Simulation summary

rhombohedral aluminium carbide was studied in r2SCAN meta-GGA, where its density equals 2.98 g/cm³, its energy above competing phases equals -220 meV/atom and its cohesive energy equals 5.54 eV/atom. Experiment gives Al4C3 (R-3m) a density of 2.95 g/cm³ (D71).